| crystal | system | theory | remark | harmonic wavenumber [cm-1] | anharmonic wavenumber (Morse estimate) [cm-1] | harmonic wavenumber with D in place of H [cm-1] |
|---|---|---|---|---|---|---|
| α-cristobalite SiO$_{2}$(101) with a single-silanol density of 4.9 nm⁻² | band of the O-H stretch of OH bonded to Hf and Si (one mode per cell) at the reacting site before the step Hf-O-H* + GaMe3 → Hf-O-GaMe2* + CH4 (earlier: HfCl4 binds at O-H and loses Cl as HCl, then H2O replaces the grafted group's Cl with OH, releasing HCl (three times)), 1.6 nm² supercell | r²SCAN+rVV10 | such values missed their lab check in r2SCAN+rVV10 | 3693 | 3501 | 2688 |